formula; system; theory; remark; result
a single Zn adatom at an A step (with a square microfacet) of Pd(111); -; transition-state theory on RPBE with PBEsol's prefactor; "the same calculation in r2SCAN+rVV10 missed its lab check on barriers; the slab's magnetism may be an artefact"; "rate per path of hopping along the step's foot (25 °C) 1.2e+06 s⁻¹; rate per path of hopping along the step's foot (100 °C) 2.5e+07 s⁻¹; rate per path of hopping along the step's foot (250 °C) 7.9e+08 s⁻¹; rate per path of hopping along the step's foot (400 °C) 5.4e+09 s⁻¹"
amorphous In-Ga-Zn oxide (In:Ga:Zn = 1:1:2); "Zn atom (neighbours O at 1.83, 1.90 and 1.92 Å; nearest metal Zn at 2.84 Å; 2.75 Å from the defect) at an O vacancy (charge +2; the missing O was bonded to 2 In and 2 Zn; nearest metals Zn at 1.8 Å, In at 2.3 Å, In at 2.3 Å, Zn at 2.8 Å and Ga at 3.3 Å)"; r2SCAN; "such values missed their lab check; a learned potential made the glass"; "quadrupole coupling C_Q of ⁶⁷Zn 56.2 MHz; field-gradient asymmetry η 0.43"
half-monolayer (2×1) phase of O in triply coordinated sites on Mo(110); "C atom (bonded to 3 H and N; one of 4 alike) of intact adsorbed Hf(NEtMe)4, coverage 0.55 per nm²"; r²SCAN ΔSCF on r²SCAN+rVV10 geometries; "its lab check passed, but had no case like this; at best metastable, as a reacted form is lower"; core-level C 1s binding energy (from the Fermi level, calibrated to one measured line) 284.96 eV
the reaction Al(CH3)3* → Al(CH3)2* + CH3* on Ru(0001) precovered with 11.8 F per nm²; 1.02 nm² cell; harmonic transition-state theory on r²SCAN+rVV10//rev-vdW-DF2; "the same calculation in rev-vdW-DF2 missed its lab check on clean surfaces' barriers; any barrier to entering the layer is left out; no saddle, as the path falls straight to the products; may be too fast, as any rise to the separated fragments isn't counted"; log10 of the reaction probability per collision from the gas (300 °C, if the layer doesn't block it) 0.0
interstitial F in amorphous Ga2O3; -; HSE06 (relaxed in HSE06); "a learned potential made the glass; not checked against measurements; a lower hop is often missed; one hop doesn't show how mobile it is"; standard deviation over sites of the lowest single-hop barrier (charge -1, F moves to another place) 0.46 eV
the gas-phase abstraction AlCl3 + GeH3 → AlCl2 + GeH3Cl; -; transition-state theory with Eckart tunneling on PW6B95-D3(BJ)//ωB97X-D3(BJ); -; "log10 of the rate constant in cm³ molecule⁻¹ s⁻¹ (100 °C, high-pressure limit) -20.8; log10 of the rate constant in cm³ molecule⁻¹ s⁻¹ (200 °C, high-pressure limit) -19.0; log10 of the rate constant in cm³ molecule⁻¹ s⁻¹ (300 °C, high-pressure limit) -17.8; log10 of the rate constant in cm³ molecule⁻¹ s⁻¹ (400 °C, high-pressure limit) -17.0"
shorted metal/ferroelectric/metal capacitor with a tetragonal PbTiO3 (001) film (space group P4mm) between a SrO-ended SrRuO3(001) bottom contact and an Ag(001) top contact; 17 cation planes thick, ending in TiO2, cubic perovskite SrRuO3 and fcc Ag strained to fit the film, abrupt single-domain model, polarized away from the top interface; r²SCAN+rVV10; not checked against measurements; mean out-of-plane polar cation-anion offset in the bulk 0.41 Å
silicon-rich amorphous SiN:H containing 13 at.% hydrogen (modeled as Si52N56H16); reaction Si-H + H2 → Si-H + H2 of one molecule with one Si-H bond, at one 1.5 Å bond picked for a low transition state, with the attacked Si bonded to 1 H, 1 N and 2 Si, and the leaving H to 1 Si; r²SCAN on r²SCAN+rVV10 geometries; "barely checked against measurements; the glass is a bond-switching model; probably about 0.2 eV too low, to judge by coupled cluster on molecules; a higher saddle may lie on the way"; "transition-state energy (relative to the free gas and the empty glass) 2.45 eV; activation barrier (from the molecule's lowest state beside the bond) 0.96 eV"
O vacancy near the amorphous SiO2/β-Ga2O3(-201) interface; 1.0 Å into the β-Ga2O3 from interface 1, at a site bonded to 3 Ga; TASK; "one site in one model; the same calculation in HSE06 missed its lab check"; transition level above valence band of β-Ga2O3 (+2/0) 1.63 eV
Cl:Si0.5Ge0.5(100)-(2×1) with both atoms of every dimer singly Cl-terminated; O atom (bonded to Si and Ge of the surface) of reacted O3 (split into 2 × O (on Si) and O (on Ge and Si)), coverage 0.82 per nm²; PBEsol ΔSCF on r²SCAN+rVV10 geometries; "one random arrangement of the alloy; other products may be lower"; core-level O 1s binding energy (from the vacuum level of the adsorbate-free surface, calibrated to one measured line) 536.59 eV
atomic F on the stepped Ir(211) surface; the most weakly bound atom of an adsorbed layer of 5.5 F atoms/nm² (4 per cell), with the others left on the surface, most stable site; rev-vdW-DF2; -; "height of F above the clean surface's top atoms 1.91 Å; distance from F to the nearest Ir 1.90 Å; distance from F to the nearest other F of the layer 2.73 Å; Bader charge of F -0.46 e"
amorphous phase of GeSe2; reaction Ge-Se + H2S → Ge-SH + H-Se of one molecule with one Ge-Se bond, at one 2.36 Å bond picked as typical, with the attacked Ge bonded to 4 Se, and the leaving Se to 2 Ge at an angle of 102° to the bond; r²SCAN on r²SCAN+rVV10 geometries; "barely checked against measurements; a learned potential made the glass; probably about 0.2 eV too low, to judge by coupled cluster on molecules"; "transition-state energy (relative to the free gas and the empty glass) 1.34 eV; activation barrier (from the molecule's lowest state beside the bond) 0.59 eV"